Computed values

compound, functional, result
Fm-3m Cs2SnCl6(111) on P63/mmc InSe(0001), r2SCAN+rVV10 with HSE06 band edges, valence offset (film less substrate) -1.94 eV; conduction offset (film less substrate) 0.85 eV
"AgSb0.5Nb0.5O3/K0.5Ag0.5Ta0.5Nb0.5O3 heterojunction, pseudomorphic on AgSb0.5Nb0.5O3(001)", a dielectric-dependent hybrid + spin-orbit coupling, hole barrier from the first layer into the second 0.140 eV; calculated first layer's gap 3.405 eV; calculated second layer's gap 3.045 eV